{"formula": "TiCuAg2Se4", "sg": "I-4, #82", "xc": "r2SCAN", "atomic volume [Å³ per atom]": 24.4}